Simulation summary

Q: What does HSE06 give for a cadmium dopant on a tin site (Cd_Sn) in rutile O2Sn in No. 136 (most favourable atomic arrangement for each defect charge) (remark: not checked against measurements)?
A: The trace of the relaxation volume tensor for q = -1, EF at the VBM is 7.1 Å³ and the relaxation volume in charge state -1 with the Fermi level at the conduction band minimum is -1.7 Å³.